CrSCl (Pmmn) by the RPA on parting layers (on PBEsol's orbitals, with r2SCAN+rVV10's spacing and relaxation) -> RPA interlayer binding energy 14.1 meV/Å²